Calculated properties

| crystal | case | theory | remark | lower limit of log10 of the uptake rate on oxidised W over that on HfO2 (150 °C) | upper limit of log10 of the uptake rate on oxidised W over that on HfO2 (150 °C) |
|---|---|---|---|---|---|
| native tungsten oxide, modeled as amorphous WO$_{3}$ with 4.1 OH groups per nm², relative to amorphous HfO$_{2}$ with 6.7 OH groups per nm² | initial uptake of tetrakis(dimethylamido)hafnium after the inhibitor trimethoxy(propyl)silane (100 Pa; a layer with a one-molecule gap in each cell wherever it stays), precursor partial pressure 10 Pa | transition-state theory on optB88-vdW//r2SCAN+rVV10 (no better than guessing on published processes) | r2SCAN+rVV10 missed its lab check on sticking probabilities; first steps on ideal surfaces, not a film's selectivity; one patch of a glass that a learned potential made; the limits are for a further step that takes 1 s or no time; this approach missed its lab check on selectivity; uptake on oxidised W is rough | 2.1 | 7.4 |